First-principles data

PBE run on K2Au8Sn3Ge in #42 finished: average distance from Ge to its 8 nearest neighbors = 2.876 Å